First-principles data

Crystal  System  Theory  Remark  Initial-state average ICOHP of the back bonds to Al left unbroken, for surface Al that gains 1 added Cl neighbours [eV]  Mean ICOHP of the intact Al–Al back bonds after modification, for surface Al bonded to 1 added Cl [eV]
Cl-covered Al(100) at a coverage of 9.4 Cl atoms/nm², starting from the clean surface  1.27 nm² surface cell  r2SCAN+rVV10  a rebuilt layer, which a real surface needn't reach; from a provisional projection  -1.96  -2.16